Simulation summary

According to DFT-r2SCAN, the (10-10) BaNiGa₂ surface in R-3m, rhombohedral (film 3.6 angstroms in thickness) has a mean NN distance of 2.567 Å, a film thickness (nucleus to nucleus) of 4.812 Å and a separation of the closest pair of atoms of 2.215 Å.